Simulation summary

| Compound | Symmetry | Method | Result | experimental value |
|---|---|---|---|---|
| titanium orthosilicate | F-43m | DFT (PBE) | total (electronic + ionic) dielectric constant 5.0 | Ti0.5Si0.5O2 (alloy): static permittivity 23 (sol-gel film calcined at 600 C, 0.5 kHz to 13 MHz, approximate) |
| BaCaZr<sub>2</sub>O<sub>6</sub> | Pmm2 | MACE-MPA-0 (machine-learned potential) | volume per atom 15.1 Å³ per atom | - |
| PbC6 | P6/mmm | DFT (PBE) | ρ<sub>calc</sub> 3.850 g cm⁻³; mean nearest-neighbour (NN) spacing 1.800 Å; lattice parameter a 4.249 Å; c-axis lattice parameter 7.706 Å; average distance from the Pb site to its 18 nearest neighbors 4.153 Å | - |
| SrAl<sub>2</sub>TiO<sub>6</sub> | P4/mmm | SevenNet-l3i5 (machine-learned potential) | elastic constant C<sub>11</sub> 314.2 GPa; elastic constant C<sub>12</sub> 182.2 GPa; elastic constant C<sub>13</sub> 120.3 GPa; elastic constant C<sub>33</sub> 366.3 GPa; elastic constant C<sub>44</sub> -267.3 GPa | - |